Calculated properties

Compound; Space group; Case; Theory; Remark; Result
12.5 cat.% W-doped tetragonal Hf0.5Zr0.5O2 (P42/nmc) with compensating vacancies on 6.25% of cation sites; -; cell and ions relaxed to zero stress, single Zr14Hf12W4O64 SQS cell; r²SCAN+rVV10; the tetragonal cell is distorted, and is tetragonal only on average; "density 8.050 g/cm³; effective polar phonon frequency 250 cm-1"
polar orthorhombic (Pca21) HfO2 with Al on 12.5% of the cation sites and Ta on 12.5% of the cation sites; -; stress-free, one quasi-random Hf24Al4Ta4O64 cell; r²SCAN+rVV10; -; "density 9.767 g/cm³; effective polar phonon frequency 293 cm-1"
monoclinic ZrO2, space group P21/c, doped with gadolinium (6.25% of cation sites) and containing 1.56% compensating oxygen vacancies; -; +3% biaxial strain relative to the polar phase's (001) plane, lowest-energy orientation for this phase, one Zr30Gd2O63 SQS cell; r²SCAN+rVV10; -; "density 5.827 g/cm³; effective polar phonon frequency 335 cm-1"
polar orthorhombic (Pca21) HfO2 with Co on 3.12% of the cation sites and compensating vacancies on 1.56% of the O sites; -; stress-free, one quasi-random Hf31CoO63 cell; r²SCAN+rVV10; -; "density 10.351 g/cm³; effective polar phonon frequency 309 cm-1"
Te-alloyed polar Pca2₁ Hf0.5Zr0.5O2 with Te on 3.12% of cation sites; -; cell and ions relaxed to zero stress, single Zr16Hf15TeO64 SQS cell; r²SCAN+rVV10; -; "density 8.150 g/cm³; effective polar phonon frequency 305 cm-1"
solid Zr(C6H6NO)2(NMe2)2 (C6H6NO has SMILES Cc1cccc([O-])n1); -; molecular crystal, space group P-1, 2 formula units per primitive cell, hypothetical packing copied from the Ti analogue; rev-vdW-DF2; -; density 1.466 g/cm³
Pb-substituted polar orthorhombic ZrO2 with Pb on 9.38% of cation sites and 4.69% of the O sites vacant to compensate it; -; cell and ions relaxed to zero stress, single Zr29Pb3O61 SQS cell; r²SCAN+rVV10; -; "density 6.369 g/cm³; effective polar phonon frequency 283 cm-1"
Al-substituted polar orthorhombic HfO2 with Al on 6.25% of cation sites and 1.56% of the O sites vacant to compensate it; -; (001) film, ε_xx = ε_yy = -3%, single SQS cell (Hf30Al2O63); r²SCAN+rVV10; -; "density 10.573 g/cm³; effective polar phonon frequency 315 cm-1"
Tb-substituted polar orthorhombic Hf0.5Zr0.5O2 with Tb on 12.5% of cation sites and 3.12% of the O sites vacant to compensate it; -; cell and ions relaxed to zero stress, single Hf14Zr14Tb4O62 SQS cell; r²SCAN+rVV10; -; "density 8.167 g/cm³; effective polar phonon frequency 286 cm-1"
Fe-substituted polar orthorhombic HfO2 with Fe on 12.5% of cation sites and 3.12% of the O sites vacant to compensate it; -; cell and ions relaxed to zero stress, single Hf28Fe4O62 SQS cell; r²SCAN+rVV10; -; "density 9.787 g/cm³; effective polar phonon frequency 291 cm-1"
monoclinic Hf0.5Zr0.5O2, space group P21/c, doped with gadolinium (18.8% of cation sites) and containing 4.69% compensating oxygen vacancies; -; cell and ions relaxed to zero stress, single Hf13Zr13Gd6O61 SQS cell; r²SCAN+rVV10; -; "density 7.845 g/cm³; effective polar phonon frequency 331 cm-1"
orthorhombic Ni5Al3; Cmmm, orthorhombic; Al lattice sites left vacant at random, concentration 17% on the aluminum sublattice, 6.2 per 100 sites overall; PBEsol; -; "density 6.91 g/cm³; volume change from the perfect crystal with as many sites (uncertain by 0.5 points or more) -3.8 %"
Ti-alloyed polar Pca2₁ HfO2 with Ti on 6.25% of cation sites; -; (111) film, ε_xx = ε_yy = +1%, single SQS cell (Hf30Ti2O64); r²SCAN+rVV10; -; "density 10.115 g/cm³; effective polar phonon frequency 289 cm-1"
hexagonal Ti; P6_3/mmc, hexagonal; silicon atoms randomly occupying titanium lattice sites, concentration of 12.0 per 100 host sites; PBEsol; -; "density 4.70 g/cm³; volume change from the perfect crystal with as many sites (uncertain by 0.5 points or more) -4.0 %"
polar orthorhombic (Pca21) HfO2 with Sc on 12.5% of the cation sites and compensating vacancies on 3.12% of the O sites; -; (001) film at +2% biaxial strain, one quasi-random Hf28Sc4O62 cell; r²SCAN+rVV10; -; "density 9.409 g/cm³; effective polar phonon frequency 279 cm-1"
Ga0.75Sc0.25N (wurtzite, compensated vacancies, cation sites 4.17% vacant, N sites 4.17% vacant); -; cell and ions relaxed to zero stress, single Ga34Sc12N46 SQS cell; r²SCAN+rVV10; -; "density 5.184 g/cm³; effective polar phonon frequency (perpendicular to c) 490 cm-1; effective polar phonon frequency (along c) 444 cm-1"